| Formula | Symmetry | Method | Remark | Result |
|---|---|---|---|---|
| Sc2FeVO6 | R3 | vdW-DF-C09 | - | density of states within about 0.2 eV of the Fermi level 1.055 states/eV per atom; spin polarisation near the Fermi level -1.50 %; largest spin moment on one atom 3.526 μB |
| intermetallic Pd3Cd7 | Im-3m | LAK | doubtful | density of states within about 0.4 eV of the Fermi level 0.384 states/eV per atom |
| Mg2Pb2S2SeTe | Pm | DFT-HSE06 | - | mean distance from the Pb site to its 4 nearest neighbours 2.997 Å |
| P4Sc5Se | R-3m | DFT-HSE06 | - | theoretical band gap 0.00 eV |